First-principles data

We ran r²SCAN on monoclinic Cu₅Ni₆Nb (space group #10) and found that its volume per atom is 11.4 Å³/atom.
We ran r2SCAN+U on monoclinic PbMo₃O₁₄P₂ (space group #11) and found that its volume per atom is 13.3 Å³/atom.
We ran r²SCAN on triclinic Pt₅Ni₆ (space group #1) and found that its volume per atom is 13.0 Å³/atom.
When monoclinic BiAgBaSe₃ (space group #11) is calculated with r2SCAN+rVV10, the volume per atom is 28.6 Å³/atom.